Computed values

With r2SCAN, we obtain for Ga37Zn2Rh5 in No. 89 (wavelength: 633, thickness: 10) a CIELAB yellow-blue coordinate b* of 1, a chroma of 1, a solar absorptance of a flat surface of 28 %, a daylight transmittance at a film thickness of 10 nm of 12 %, a hyperbolic bandwidth of 0.00 eV and a difference in reflectivity between polarization directions at a wavelength of 633 nm of 3 points.
Calculations on Lu3IrSiTe2 in R3m with r2SCAN yield a theoretical density of 9.74 g/cm3, a formation energy ΔEcp relative to the most competing phases of 17 meV/atom, an E_coh per atom of 5.49 eV atom⁻¹ and a N(EF) of 0.42 per eV per atom.
With phonons alone in r2SCAN, at 300 K, we obtain for Ir2RaSi2 in No. 139 an electron λ_mfp (300 K, r2SCAN) of 13.8 nm.
Calculations on KSbP2O8 in No. 148 with r2SCAN yield a theoretical density of 3.47 g/cm3, a formation energy ΔEcp relative to the most competing phases of -22 meV/atom and an E_coh per atom of 4.92 eV atom⁻¹.
Calculations on TaO2F in No. 123 with r2SCAN yield a high-frequency dielectric constant of 4.17.
Calculations on CsCuI4 in Cm with r2SCAN+rVV10 yield a plasma energy (minimum over polarisation directions) of 0.05 eV, a solar absorptance of a flat surface of 65 %, a negative of the ratio of the real to the imaginary part of the permittivity at 633 nm of 0.00 and an optical reflectance for 633 nm light of 34 %.
With r2SCAN+rVV10, we obtain for ZrBr3 in No. 193 a formation enthalpy of -1.58 eV atom⁻¹. As measured, it has a formation enthalpy of -636 kJ/mol (hexagonal, 298 K).
With r2SCAN+rVV10, we obtain for Cr2Mn2Te5 in No. 166 a volume per atom of 24.9 Å^3/atom.
With PBEsol with the coupling to phonons, we obtain for BiRh6SbAs3 in No. 187 an electronic heat capacity coefficient γel of 17.71 mJ/(mol K²).
Calculations on Mg2P2Se6 in No. 148 with r2SCAN+rVV10 (remark: without LO-TO splitting) yield a maximum zone-center phonon frequency (no LO-TO splitting) of 495 cm-1.
With r2SCAN, we obtain for LiBrCl2 in No. 166 a net magnetization of 0.00 Bohr magnetons per atom.
Calculations on NaPtH3 in Pm-3m with phonons alone in r2SCAN, at 300 K yield an electron λ_mfp (300 K, r2SCAN) of 108.4 nm.
Calculations on orthorhombic antiperovskite Sr3SiO with HSE06 yield a net magnetization of 0.00 Bohr magnetons per atom.
With r2SCAN, we obtain for LaSeF in P63/mmc a static dielectric constant κ of 18.7.
With r2SCAN+D4, we obtain for Cd4Te6O13Cl6 in No. 2 a net magnetization of 0.00 Bohr magnetons per atom.
Calculations on WO2Br2 in Fmm2 with optB86b-vdW yield a computed band gap Eg of 1.27 eV.
Calculations on Sn2Cu2Y in No. 129 with r2SCAN yield a theoretical density of 7.43 g/cm3, a formation energy ΔEcp relative to the most competing phases of 48 meV/atom, an E_coh per atom of 4.05 eV atom⁻¹ and a N(EF) of 0.30 per eV per atom.
Calculations on In2ZnSe4 in No. 186 with HSE06+D3 yield a computed band gap Eg of 0.83 eV. In experiments on In2ZnSe4 (phase not stated), the band gap is 1.82 eV (one of three discrepant reported values).
With HSE06, we obtain for Hg2Ge2O5 in No. 5 a computed band gap Eg of 4.00 eV.
With r2SCAN+rVV10, we obtain for KBa4Nb3S12 in P21 a computed band gap Eg of 2.62 eV.
With anisotropic Eliashberg theory in PBEsol, we obtain for Mo2TiScC4 in No. 164 a Tc (aniso. Eliashberg) of 21.9 K.
With r2SCAN, we obtain for ZrCrB4 in Cmmm a maximum magnetic moment on an individual atom of 1.30 μB, a saturation magnetic polarisation Js of 0.00 T, a magnitude of the spin polarization at the Fermi level of 0.0 % and an energy gain of the FM state over the most stable alternative spin configuration of -27 meV per magnetic atom.
With r2SCAN, we obtain for CaAl2H2 in P6/mmm a volume per atom of 14.0 Å^3/atom.
With r2SCAN+rVV10, we obtain for InCsSBr2 in No. 64 a theoretical density of 4.23 g/cm3, a formation energy ΔEcp relative to the most competing phases of 61 meV/atom and an E_coh per atom of 3.22 eV atom⁻¹.
With r2SCAN+rVV10, we obtain for Al3AsSe2S in No. 38 a computed EP at the smallest direct gap of 0.11 eV.
Calculations on Bi2PbTe2 in No. 164 with r2SCAN+rVV10 yield a negative of the ratio of the real to the imaginary part of the permittivity at 350 nm of 1.51.
Calculations on BeLi2H4 in No. 33 with PBEsol yield a theoretical density of 0.73 g/cm3.
Calculations on NeIn in No. 164 with rev-vdW-DF2 yield a formation enthalpy of 0.06 eV atom⁻¹.
Calculations on OsTeS in Pmn21 with r2SCAN yield a computed band gap Eg of 0.90 eV.
With HSE06, we obtain for RbCl3 in Pnma a computed band gap Eg of 3.96 eV.
Calculations on HfZrF8 in C2 with r2SCAN yield a high-frequency dielectric constant of 2.75, a frequency of the lowest-lying optical mode of 76 cm-1, a wavenumber of the highest vibrational mode at the Brillouin zone center with TO–LO splitting of 601 cm-1, a summed width of the hyperbolic frequency windows of 242 cm-1 and a frequency of the softest polar mode of 172 cm-1.
Calculations on Rb3Lu2As3O12 in No. 15 with r2SCAN (remark: without LO-TO splitting) yield a maximum zone-center phonon frequency (no LO-TO splitting) of 923 cm-1.